Calculated properties

When Zn2SSe (space group Cm) is calculated with HSE06@PBE, the theoretical minimum direct band gap is 2.651 eV.
We ran LDA on Y3In2Ga3 (space group P-6m2) and found that its E_f is -0.33 eV atom⁻¹.